Computed values

[r2SCAN] Ag3AuSe2 (R32), +1% uniaxial strain along [11-20]: strain energy Es = 0.158 meV/atom, uniaxial stress (tension positive) = 0.234 GPa